Computed values

LiMn2NiO6 (#12) by r²SCAN -> largest atomic moment 2.47 μB, magnetisation 0.00 T
LaRhSn (#189) by r²SCAN -> density 8.66 g/cm³, cohesive energy 5.15 eV/atom, states at Fermi level 0.83 per eV per atom